Computed values

Crystal & Space group & Method & Computed energy band gap [eV] \\
\hline
Cs2Te5 & Cmcm & HSE06 hybrid DFT & 0.91 \\